Simulation summary

low-density a-InGaZnO4 (ρ = 5.53 g/cm³), In atom (with a share of the trapped electrons; neighbours O at 2.06, 2.15 and 2.49 Å; nearest metal Zn at 2.56 Å; 1.89 Å from the defect) at an O vacancy holding one H (charge -1; as H on metal; the missing O was bonded to 1 In and 2 Zn; nearest metals Zn at 1.2 Å, In at 1.9 Å, Zn at 2.1 Å, Ga at 3.1 Å and Zn at 3.7 Å) | LAK on r²SCAN geometries (remark: such values missed their lab check, which had only other elements; a learned potential made the glass; metals trap two of the electrons, and in HSE06 such forms are almost never as stable as charge +1; includes a lasting rearrangement of the glass; the sign means little, as η is near 1) | ¹¹⁵In quadrupolar coupling constant C_Q -509 MHz | η (EFG) 0.96